Simulation summary

## WMo4Cr (P4/mmm)
DFT-r2SCAN results
mean atoms-in-molecules (AIM) basin volume for W: 16.3 Å3
mean atoms-in-molecules (AIM) basin volume for Mo: 15.6 Å3
mean atoms-in-molecules (AIM) basin volume for Cr: 11.9 Å3